Simulation summary

| compound | symmetry | system | method | remark | result |
|---|---|---|---|---|---|
| Au₂CeSi₂ | I4/mmm | - | r2SCAN | - | magnetic moment 0.20 μB per atom |
| Hg₂Cd₂SeTe₃ | P3m1 | - | Stillinger-Weber (force field) | - | elastic constant C44 16.46 GPa; Poisson's ratio (Hill average) 0.320; longitudinal speed of sound in a polycrystal 3.140 km/s; transverse speed of sound in a polycrystal 1.616 km/s; elastic Debye temperature 169.1 K |
| ordered In₀.₇₅Ga₀.₂₅Lu | P4/mmm | - | PET-OMAD-S (machine-learned potential) | - | elastic constant C44 46.37 GPa; Poisson's ratio (Hill average) 0.297; longitudinal speed of sound in a polycrystal 3.301 km/s; transverse speed of sound in a polycrystal 1.773 km/s; elastic Debye temperature 206.6 K |
| Sc2Sb2Se3Te3 | Pm | - | HSE06 | doubtful: the cells may differ in a second way, such as a distortion that only some of them made, so their differences needn't come from the stated change | calculated band gap 0.82 eV |
| Re5Ag3 | Cmm2 | - | vdW-DF2 | - | calculated band gap 0.00 eV |
| C3S2 | Cmce | - | rev-vdW-DF2 | - | volume 20.5 Å³ per atom |
| rocksalt cobaltous oxide | Fm3̄m | +1.6% biaxial strain parallel to (110) | HSE06 | not the ground state | magnetic moment 1.50 μB per atom |
| PdSrBr₆ | R3̄m | - | HSE06 | doubtful: it relaxed to a cell whose proportions differ from the given one's by over 8% | formation energy -1.07 eV per atom |
| Ir₃Cr | Pm3̄m | shear strain of +0.75% between the [110] and [001] directions | r2SCAN | - | density of states within about 0.2 eV of the Fermi level 0.676 states/eV per atom; mean Fermi velocity 6.007 10⁵ m/s; spin polarisation near the Fermi level 40.46 %; largest spin moment on one atom 2.460 μB; energy relative to the unstrained cell 0.646 meV/atom; shear stress 1.977 GPa |
| Y8CoAg2 | C2/m | - | MACE-MPA-0 (machine-learned potential) | - | shear modulus (Hill average) 15.62 GPa; Young's modulus (Hill average) 42.67 GPa; Poisson's ratio (Hill average) 0.366; longitudinal speed of sound in a polycrystal 3.643 km/s; transverse speed of sound in a polycrystal 1.673 km/s; elastic Debye temperature 187.8 K |
| Cd₂RuZr₆ | P6̄2m | - | PBEsol | - | lowest optical phonon at the zone centre (negative if imaginary) 61.54 cm⁻¹ |
| PdNi2InSb | P3m1 | - | HSE06 | without LO-TO splitting | highest zone-center phonon 272 cm⁻¹ |